Simulation summary

r2SCAN+rVV10 run on R-3m CdCN2(01-12) on F-43m CdS(110) finished: work of separation = 0.459 J/m², shortest film–substrate distance = 2.36 Å, interface dipole potential = -0.258 eV
r2SCAN+rVV10 run on Ga4GeO8 (20-1)/Ba3P4 (010) stack finished: work of separation = 1.13 J/m², shortest film–substrate distance = 2.41 Å, interface dipole potential = 2.70 eV
r2SCAN+rVV10 run on CaZn2As2 (10-11)/SrP (10-10) stack finished: work of separation = 1.12 J/m², shortest film–substrate distance = 2.83 Å, interface dipole potential = 0.906 eV
r2SCAN+rVV10 run on P63/mmc Ta4AlC3(0001) on Fm-3m ZrC(100) finished: work of separation = 3.31 J/m², shortest film–substrate distance = 2.23 Å, contact potential difference Φ(film) − Φ(substrate) = 0.807 eV